Computed values

HSE06 on r²SCAN geometries run on amorphous InGaZnO4 of low density (4.75 g/cm³), O atom (bonded to 2 Ga and 1 Zn at 1.80 to 2.03 Å), defect-free, quenched sample 6 (remark: such values missed their lab check; a learned potential made the glass; the sign means little, as η is near 1) finished: quadrupole coupling C_Q of ¹⁷O = 3.97 MHz